First-principles data

| crystal | space group | system | method | remark | result |
|---|---|---|---|---|---|
| amorphous In2O3 | - | O atom (bonded to 4 In; 3.58 Å from the defect) at an O vacancy holding one H (charge +1; as H on metal; the missing O was bonded to 3 In; nearest metals In at 2.3 Å, In at 2.7 Å, In at 2.8 Å, In at 2.8 Å and In at 3.6 Å) | LAK on r2SCAN geometries | such values missed their lab check; a learned potential made the glass | ¹⁷O C_Q -1.86 MHz |
| Ta(110) whose terrace holds 3.3 Cl atoms per nm² | - | etch step *TaCl + *Cl → TaCl2(g) (the Ta is an adatom, and takes Cl from the terrace), A = 1.23 nm² per surface cell | transition-state theory on r2SCAN+rVV10 | not checked against measurements; the products lie above the transition state | log10 k for crossing the barrier at 25 °C (k in s⁻¹) 6.6; log10 k for crossing the barrier at 250 °C (k in s⁻¹) 9.4; log10 k for crossing the barrier at 600 °C (k in s⁻¹) 10.8 |
| free-standing (111) slab of nonpolar orthorhombic (Pbcn) HfO$_2$ with 5 cation layers | - | Miller indices based on a 4.9 × 5.7 × 5.2 Å unit cell, relaxed in-plane lattice constants, areas taken before relaxation, unpassivated | r2SCAN+rVV10 | not checked against measurements; the film left that phase as it relaxed, and what it became depends on the search | lower principal in-plane strain from the bulk's lattice (positive if tensile) -3.85 %; higher principal in-plane strain from the bulk's lattice (positive if tensile) 2.77 %; energy gained by relaxing the in-plane lattice 127.1 meV per cation |
| amorphous indium zinc oxide with an atomic In:Zn ratio of 1:2 | - | O atom (bonded to 1 In and 3 Zn; 3.93 Å from the defect) at an O vacancy (charge 0; the missing O was bonded to 2 In and 3 Zn; nearest metals Zn at 2.0 Å, In at 2.0 Å, Zn at 2.1 Å, In at 2.2 Å and Zn at 2.5 Å) | HSE06 on r2SCAN geometries | such values missed their lab check; a learned potential made the glass; it may ionize in a larger cell | ¹⁷O C_Q 2.28 MHz |
| amorphous indium gallium zinc oxide (In:Ga:Zn = 1:4:1 in atomic ratio) with interstitial hydrogen | - | one H–Ga bond (1.68 Å) and one H–Zn bond (1.86 Å), first O neighbour of H at 2.44 Å, defect in the -1 charge state | r2SCAN meta-GGA | a learned potential made the glass; this method's wavenumbers just missed their lab check | highest-frequency H vibrational mode (harmonic) 1453 cm⁻¹; Bader charge of the hydrogen atom -0.46 e |
| electron-impact fragmentation of InHFCl gas into the cation InHF⁺ and the atomic anion Cl⁻ | - | - | r2SCAN-D4//ωB97X-D3(BJ) | not checked against measurements | thermochemical reaction threshold ΔE(0 K) 8.07 eV |
| CH$_3$NCH$_2$ adsorbed on the Al-terminated Al$_3$Ta(110) surface | - | - | rev-vdW-DF2 | this method missed its lab check on binding energies | Gibbs adsorption energy within the harmonic approximation at 200 °C and 10 Pa -0.21 eV; Gibbs adsorption energy within the harmonic approximation at 300 °C and 10 Pa 0.06 eV; Gibbs adsorption energy within the harmonic approximation at 400 °C and 10 Pa 0.34 eV |
| clean Ru(0001) surface | - | reaction Ru(EtCp)2 → C14H17Ru* + H* (by C-H scission; Ru(EtCp)2 = bis(ethylcyclopentadienyl)ruthenium) at a full inhibitor layer of C6H6 (bound by C6H6 → C6H6*; 2.5 per nm²), cell footprint 1.57 nm², gas pressure set to 10 Pa | transition-state theory on r2SCAN+rVV10 | not checked against measurements; includes a rearrangement of the surface; the inhibitors move aside, over an unknown barrier; with estimated vibrations | Arrhenius parameter E$_a$ for the rate constant from the adsorbed state at 250 °C 1.40 eV; log10 of the prefactor of the reaction from the adsorbed state in s⁻¹ at 250 °C 12.8; log10 of the surface reaction rate constant relative to the adsorbed state, k in s⁻¹, T = 250 °C -0.7; log10(k_−1/s⁻¹) for the reverse step at 250 °C 6.5; log10 of the reactive sticking probability at 250 °C -12.2 |
| rutile TiO$_2$ supercell (8 formula units) with 1 Te substituting for Ti | - | stress-free, space group Cm, the ideal rutile cell's axes a ≤ b | DFT (PBEsol) | the same calculation in r2SCAN+rVV10 missed its lab check; functionals disagree on whether it's polar; the cell is polar, so this may be a frozen ferroelectric's response; the gap is narrow, which makes responses unsure; undoped rutile TiO2 comes out much too soft | fraction of the a-axis ionic permittivity due to the soft mode 0.27; soft-mode fraction of the ionic dielectric tensor component ε$_{ion}$,bb 0.27; relative contribution of the soft mode to the lattice dielectric constant along c 0.42 |
| Si(100)-(2×1) with the dangling bond of every dimer atom saturated by one Cl | - | surface Si atom (bonded to 3 Si, and to O of the adsorbate; 3.1 Å below the adsorbate-free surface's top heavy atom; one of 4 alike) beside reacted RuO4 (split into Ru (on Si) and 4 × O (on Si)), coverage 0.85 × 10¹⁴ cm⁻² | r2SCAN+rVV10 | other products may be lower | minimum Si–Si bond length 2.31 Å; maximum bond distance r$_{max}$(Si–Si) 2.37 Å; interatomic distance of the Si-O bond (substrate to adsorbate) 1.72 Å |
| bond scission of adsorbed SiH$_2$I that gives SiH$_2$* and I* on molybdenum (321) | - | - | harmonic transition-state theory on RPBE//rev-vdW-DF2 | the saddle is mainly another motion than the bond's breaking | base-10 logarithm of the forward reaction rate constant in s⁻¹ at 200 °C 9.5; base-10 logarithm of the forward reaction rate constant in s⁻¹ at 300 °C 10.0; base-10 logarithm of the forward reaction rate constant in s⁻¹ at 400 °C 10.4; log10 of the reverse rate constant in s⁻¹ at 300 °C, per site at unit coverages -5.9 |
| AlNi$_2$Zr | #225 | - | TASK | not checked against measurements; the lattice has imaginary phonons at 295 K in one or more functionals | areal ballistic conductance for transport normal to the (001) plane 0.700 ×10¹⁵ S/m²; areal ballistic conductance for transport normal to the (110) plane 0.786 ×10¹⁵ S/m²; areal ballistic conductance for transport normal to the (111) plane 0.853 ×10¹⁵ S/m²; average Sharvin conductance per unit area over all plane orientations 0.792 ×10¹⁵ S/m² |
| Ge + Ir system (two neutral atoms in free space) | - | in the lowest electronic state located | scalar-relativistic r2SCAN | - | energy separation of the two lowest-lying electronic configurations found at an internuclear distance of 0.35 Å 0.35 eV; energy separation of the two lowest-lying electronic configurations found at an internuclear distance of 0.45 Å 0.70 eV; energy separation of the two lowest-lying electronic configurations found at an internuclear distance of 0.5 Å 0.94 eV; energy separation of the two lowest-lying electronic configurations found at an internuclear distance of 1.1 Å 0.43 eV; energy separation of the two lowest-lying electronic configurations found at an internuclear distance of 1.5 Å 0.80 eV; energy separation of the two lowest-lying electronic configurations found at an internuclear distance of 1.6 Å 0.29 eV |
| B4C | Cm | F on C's site, on the 2a site with 4 B neighbours at a mean 1.56 Å | HSE06 hybrid DFT | - | d$_{NN}$(F–B) at q = +1 1.47 Å; displacement of F from the lattice site in charge state +1 0.70 Å; d$_{NN}$(F–B) at q = -1 1.34 Å; displacement of F from the lattice site in charge state -1 0.99 Å |
| amorphous TiO$_2$ with 4.1 OH per 100 Å² of surface | - | reaction O-H* + MoCl5 → O-MoCl4* + HCl at a full inhibitor layer of 3-hexyne (bound by hexyne + H* → C6H11*; 2.7 per nm²), less one molecule per cell,, slab cell with a surface area of 1.46 nm² | r2SCAN+rVV10 | not checked against measurements; one patch of a glass that a learned potential made | ΔE$_{rxn}$ (separated reactants → adsorbed products) -0.87 eV |
| Hf2Ni2Sn | P4/mbm | - | LAK | not checked against measurements; the lattice has imaginary phonons at 295 K in one or more functionals | spin-summed Fermi surface area 17.6 Å⁻²; Fermi velocity averaged over the Fermi surface 5.53 ×10⁵ m/s; density of states at the Fermi level 0.348 states/(eV atom) |